DFT results

Rb6TcF12 (space group P-1, #2)
functional: DFT (r2SCAN)
net moment: 0.16 μB/atom

RbGdBeTe3 (space group Cmcm, #63)
functional: r2SCAN+rVV10 shifted to the HSE06 gap
calculated onset above band gap: 0.18 eV
onset of direct absorption at 10 per μm: 2.64 eV
direct absorption at 589 nm: 0.00 per μm
efficiency of an ideal solar cell 0.5 μm thick by direct absorption: 17.4 %

Mg4PdGa (space group C2/c, #15)
functional: DFT (r2SCAN)
plasma frequency: 4.90 eV
rms Fermi velocity: 7.35 ×10⁵ m/s
resistivity times mean free path: 16.1 ×10⁻¹⁶ Ω m²
lowest plasma frequency: 4.22 eV
highest plasma frequency: 5.27 eV
resistivity times mean free path along best axis: 14.4 ×10⁻¹⁶ Ω m²

La5PtGa2 (space group Pbam)
functional: DFT (r2SCAN)
states at Fermi level with spin-orbit coupling: 1.04 per eV per atom

TmCu2In (space group Fm-3m, #225)
functional: DFT (r2SCAN)
remark: metallic, and in good metals electrons carry most of the heat
electronic thermal conductivity by Wiedemann Franz at 300 K: 49 W/(m K)
bulk over shear modulus: 2.13
longitudinal sound speed: 4.07 km/s
transverse sound speed: 2.19 km/s
mean sound speed: 2.44 km/s
Debye temperature: 281 K
minimum lattice thermal conductivity: 0.70 W/(m K)

Ag3TeSe (space group R-3m, #166)
functional: r2SCAN+rVV10
sunlight absorbed by an opaque piece: 60 %
daylight through a 10 nm film: 64 %
width of hyperbolic range: 1.12 eV
mean interband ε2 from 800 to 2500 nm: 18

Mg2CoCr3S8 (space group R-3m, #166)
functional: DFT (r2SCAN)
gap slope with pressure: -12.1 meV/GPa
calculated gap slope with log volume: 1.10 eV
calculated least direct gap slope with log volume: 1.01 eV
log moment slope with log volume: 0.37
hydrostatic bulk modulus: 91.3 GPa

Rb2CoBr2F2 (space group C2/m, #12)
functional: r2SCAN+U+rVV10
net moment: 0.43 μB/atom

La2Au3Zn4Ge (space group P-4m2, #115)
functional: DFT (r2SCAN)
quadrupole coupling size (Ge): 56.9 MHz
highest NQR line (Ge): 9.49 MHz

RbPu(CO3)2 (space group C2/c, #15)
functional: hybrid DFT (HSE06)
calculated least direct gap: 3.63 eV

AgAu4In (space group Cmmm)
functional: DFT (r2SCAN)
plasma frequency: 8.11 eV
rms Fermi velocity: 12.7 ×10⁵ m/s
resistivity times mean free path: 9.72 ×10⁻¹⁶ Ω m²
lowest plasma frequency: 7.93 eV
highest plasma frequency: 8.32 eV
resistivity times mean free path along best axis: 9.39 ×10⁻¹⁶ Ω m²

Mn3NiIr12 (space group P4/mmm)
functional: DFT (r2SCAN)
field gradient Vzz (Ni): 0.87 ×10²¹ V/m²
field gradient's asymmetry (Ni): 0.00
quadrupole coupling size (Ni): 3.41 MHz
highest NQR line (Ni): 1.70 MHz

RhPtGe2 (space group Pmn21)
functional: DFT (r2SCAN)
interband ε2 (3 eV): 17
interband ε2 (5 eV): 12

La2Pd4InAs3 (space group P-4m2)
functional: DFT (r2SCAN)
colour CIELAB (L*): 74
colour CIELAB (a*): -1
colour CIELAB (b*): 5
colour CIELAB (C*): 5

YSc5Se6 (space group C2/m, #12)
functional: DFT (r2SCAN)
mean Bader basin volume (Y): 15.4 Å³
mean Bader basin volume (Sc): 11.7 Å³
mean Bader basin volume (Se): 29.6 Å³

EuAuIn2 (space group Cmcm, #63)
functional: DFT (r2SCAN)
elastic constant (C11): 109 GPa
elastic constant (C12): 44.2 GPa
elastic constant (C13): 56.0 GPa
elastic constant (C22): 100 GPa
elastic constant (C23): 30.7 GPa
elastic constant (C33): 88.5 GPa

Fe4Si (space group I4/m, #87)
functional: DFT (r2SCAN)
remark: elastically unstable
elastic constant (C11): 226 GPa
elastic constant (C12): 181 GPa
elastic constant (C13): 141 GPa
elastic constant (C33): 247 GPa
elastic constant (C44): 63.7 GPa
elastic constant (C66): 83.5 GPa

Tl2HfSi3O9 (space group P6_3/m, #176)
functional: DFT (r2SCAN)
field gradient Vzz (Si): 3.13 ×10²¹ V/m²
field gradient's asymmetry (Si): 0.84

Cs2AcPuS4 (space group P2/m)
functional: r2SCAN+rVV10
electron density of states mass: 5.0 m_e
effective density of conduction states at 300 K: 2.8e+20 per cm³
distance to the next conduction band of its spin: 0.14 eV
distance to the conduction bottom of the other spin: 0.64 eV
hole mass: 4.7 m_e
hole density of states mass: 2.4 m_e

orthorhombic NH4MnF3
functional: r2SCAN+U
distance to the next valence band of its spin: 0.00 eV

ZrRh2Si2 (space group I4/mmm, #139)
functional: DFT (r2SCAN)
mean Bader charge (Zr): 1.73 e
mean Bader charge (Rh): -1.12 e
mean Bader charge (Si): 0.26 e

Mg4GaSn2 (space group P1)
functional: DFT (r2SCAN)
energy of formation: -0.07 eV/atom

VCoPt14 (space group P4/mmm, #123)
functional: DFT (r2SCAN)
mean Bader charge (V): 1.45 e
mean Bader charge (Co): 0.80 e
mean Bader charge (Pt): -0.16 e

Cr2GaN (space group P63/mmc)
functional: DFT (r2SCAN)
mean Bader charge (Cr): 1.05 e
mean Bader charge (Ga): -0.52 e
mean Bader charge (N): -1.58 e